First-principles data

| Crystal | Symmetry | Theory | Result |
|---|---|---|---|
| Ca1 Ga1 Sr1 Zn1 | Amm2, #38 | r2SCAN | second-order elastic constant C11 77.5 GPa; second-order elastic constant C12 22.6 GPa; second-order elastic constant C13 24.8 GPa; second-order elastic constant C22 34.3 GPa; second-order elastic constant C23 24.2 GPa; second-order elastic constant C33 40.2 GPa |
| C1 P1 Se2 Y4 | P2/m, #10 | r2SCAN | second-order elastic constant C11 180 GPa; second-order elastic constant C12 46.0 GPa; second-order elastic constant C13 55.2 GPa; second-order elastic constant C22 178 GPa; second-order elastic constant C23 56.3 GPa; second-order elastic constant C33 164 GPa |
| Ir1 N1 Ti2 | R-3m, #166 | r2SCAN | second-order elastic constant C11 458 GPa; second-order elastic constant C12 118 GPa; second-order elastic constant C13 157 GPa; second-order elastic constant C33 515 GPa; second-order elastic constant C44 72.4 GPa; second-order elastic constant C14 48.2 GPa |
| Al4 Lu1 Ni1 | Cmcm, #63 | r2SCAN | second-order elastic constant C11 192 GPa; second-order elastic constant C12 47.7 GPa; second-order elastic constant C13 82.3 GPa; second-order elastic constant C22 218 GPa; second-order elastic constant C23 63.8 GPa; second-order elastic constant C33 149 GPa |
| Ge4 La2 Pt3 Ru1 | P-4m2, #115 | r2SCAN | second-order elastic constant C11 224 GPa; second-order elastic constant C12 94.7 GPa; second-order elastic constant C13 112 GPa; second-order elastic constant C33 200 GPa; second-order elastic constant C44 70.2 GPa; second-order elastic constant C66 62.5 GPa |
| Mg3 O20 Ti9 | P1, #1 | r²SCAN+U | second-order elastic constant C44 84.2 GPa; second-order elastic constant C55 85.7 GPa; second-order elastic constant C66 76.1 GPa; second-order elastic constant C14 0.0 GPa; second-order elastic constant C15 0.0 GPa; second-order elastic constant C16 10.4 GPa |
| cobalt ludwigite (Co3O2(BO3)) | - | r²SCAN+U | second-order elastic constant C44 38.6 GPa; second-order elastic constant C55 59.9 GPa; second-order elastic constant C66 117 GPa |
| Ta2NbPd | P4/mmm | r2SCAN | second-order elastic constant C11 272 GPa; second-order elastic constant C12 196 GPa; second-order elastic constant C13 153 GPa; second-order elastic constant C33 285 GPa; second-order elastic constant C44 66.2 GPa; second-order elastic constant C66 60.7 GPa |
| F10 O1 Rb2 Sb2 | P2_1/c, #14 | r2SCAN | second-order elastic constant C11 31.9 GPa; second-order elastic constant C12 3.8 GPa; second-order elastic constant C13 8.4 GPa; second-order elastic constant C22 28.9 GPa; second-order elastic constant C23 9.4 GPa; second-order elastic constant C33 39.6 GPa |
| Co1 Ir4 Rh1 | Pmmn, #59 | r2SCAN | second-order elastic constant C11 513 GPa; second-order elastic constant C12 220 GPa; second-order elastic constant C13 228 GPa; second-order elastic constant C22 616 GPa; second-order elastic constant C23 140 GPa; second-order elastic constant C33 616 GPa |
| B5 Cd1 La1 O10 | P2_1/c, #14 | r2SCAN | second-order elastic constant C46 12.3 GPa |
| Li1 Rb2 S4 V1 | Fddd, #70 | r²SCAN+rVV10 | second-order elastic constant C11 49.7 GPa; second-order elastic constant C12 9.8 GPa; second-order elastic constant C13 8.3 GPa; second-order elastic constant C22 26.6 GPa; second-order elastic constant C23 12.5 GPa; second-order elastic constant C33 32.6 GPa |
| Co2NiGaN | P4/mmm | r2SCAN | second-order elastic constant C11 390 GPa; second-order elastic constant C12 156 GPa; second-order elastic constant C13 130 GPa; second-order elastic constant C33 357 GPa; second-order elastic constant C44 32.5 GPa; second-order elastic constant C66 96.4 GPa |
| Li2 O2 Pd1 | Immm, #71 | r2SCAN | second-order elastic constant C11 264 GPa; second-order elastic constant C12 43.8 GPa; second-order elastic constant C13 88.5 GPa; second-order elastic constant C22 146 GPa; second-order elastic constant C23 56.9 GPa; second-order elastic constant C33 164 GPa |
| Y4PtAsTe2 | P2/m | r²SCAN+rVV10 | second-order elastic constant C44 50.2 GPa; second-order elastic constant C55 44.1 GPa; second-order elastic constant C66 36.6 GPa; second-order elastic constant C15 -14.0 GPa; second-order elastic constant C25 16.8 GPa; second-order elastic constant C35 2.2 GPa |
| Ca1 Cr1 La1 Mn1 O6 | Pc, #7 | r²SCAN+U | second-order elastic constant C44 108 GPa; second-order elastic constant C55 106 GPa; second-order elastic constant C66 108 GPa; second-order elastic constant C15 -0.9 GPa; second-order elastic constant C25 1.7 GPa; second-order elastic constant C35 -2.5 GPa |